{"compound": "As1 Na1 O5 Zr1", "space_group": "C2/c", "method": "r²SCAN", "electron effective mass [m_e]": 0.58}
{"compound": "As1 H1 Sr1", "space_group": "R3m", "method": "r²SCAN", "electron effective mass [m_e]": 0.38}
{"compound": "Ca6 S6 Se2 Zr1", "space_group": "Fm3̄m", "method": "HISS+SOC", "electron effective mass [m_e]": 0.60}
{"compound": "Bi2 Na1 Rb1 Se4", "space_group": "C2", "method": "GGA-PBEsol", "electron effective mass [m_e]": 0.28}
{"compound": "CaPtH2", "space_group": "R-3m", "method": "SCAN+rVV10", "electron effective mass [m_e]": 0.23}
{"compound": "C2 Cs1 S6 Sc1", "space_group": "R3̄", "method": "TASK", "electron effective mass [m_e]": 0.84}
{"compound": "B2 S6 Si1 Sr1", "space_group": "P1", "method": "GGA-PBEsol", "remark": "doubtful", "electron effective mass [m_e]": 0.43}
{"compound": "Br2 I1 Rb1", "space_group": "R3̄m", "method": "GGA-PBEsol", "electron effective mass [m_e]": 0.81}
{"compound": "Ac1 Cu1 O6 Te1", "space_group": "P312", "method": "mBEEF", "electron effective mass [m_e]": 1.46}
{"compound": "Br1 Cs5 F3 H1", "space_group": "Cm", "method": "GGA-PBEsol", "electron effective mass [m_e]": 0.86}
{"compound": "K2 S4 Si1 Zn1", "space_group": "I4̄", "method": "r²SCAN", "electron effective mass [m_e]": 0.37}
{"compound": "MgIn2S4", "space_group": "P-42m", "method": "PBEsol+D3(BJ)", "electron effective mass [m_e]": 0.21}
{"compound": "Al1 Na1 Se3 Sn1 Te1", "space_group": "P1", "method": "LDA", "electron effective mass [m_e]": 0.49}
{"compound": "K1 Na1 Se1", "space_group": "P4/nmm", "method": "LDA", "electron effective mass [m_e]": 0.23}
{"compound": "C2 Cs1 Cu1", "space_group": "P4/mmm", "method": "rev-vdW-DF2", "electron effective mass [m_e]": 0.45}
{"compound": "Lu5 O12 W1 Y1", "space_group": "P1", "method": "r²SCAN", "remark": "doubtful", "electron effective mass [m_e]": 3.42}
{"compound": "Ca1 Li1 P1", "space_group": "P6̄2m", "method": "GGA-PBEsol", "electron effective mass [m_e]": 0.35}
{"compound": "Mg1 O3 Sb1", "space_group": "R3̄", "method": "r²SCAN", "electron effective mass [m_e]": 0.71}
{"compound": "IrAsS", "space_group": "Pca21", "method": "GGA-PBEsol", "electron effective mass [m_e]": 0.56}
{"compound": "La2 O6 Sn1 Sr1", "space_group": "R3̄", "method": "GGA-PBEsol", "electron effective mass [m_e]": 0.49}
{"compound": "Ge1 Mg1 S2 Se2 Zn1", "space_group": "C2", "method": "r²SCAN", "electron effective mass [m_e]": 0.28}
{"compound": "Rb2PdS2", "space_group": "Immm", "method": "GGA-PBEsol", "electron effective mass [m_e]": 0.77}
{"compound": "Ca1 Cu2 Se2", "space_group": "P3̄m1", "method": "HSE06", "electron effective mass [m_e]": 0.15}
{"compound": "Ca1 Ge2 Te3", "space_group": "Immm", "method": "HLE17", "remark": "doubtful", "electron effective mass [m_e]": 0.14}